First-principles data

When an F atom (bonded to 2 Al and Ru of the surface) of reacted WF6 (split into F4W (on Al and Ru) and 2 × F (on Al and Ru)) on pristine RuAl(110) (coverage 1.00 per nm²) is calculated with r²SCAN+rVV10 (remark: other products may be lower), the shortest adsorbate–surface F–Al distance is 1.87 Å, the max. F-Al bond length (adsorbate-substrate) is 2.00 Å, the distance from adsorbate F to the bonded surface Ru atom is 2.41 Å and the height along the surface normal, measured from the adsorbate-free slab's topmost heavy atom is 1.4 Å.